Simulation summary

PBEsol run on Nb1 V2 W3 [Cmmm] (remark: doubtful: the k-mesh, or the interpolation on it, may be too coarse) finished: N(E) within ~0.2 eV of EF = 0.792 states/eV per atom
PBEsol run on NaLi5P2 [P3m1], -2% biaxial strain in the (0001) plane finished: calculated Eg^dir = 1.434 eV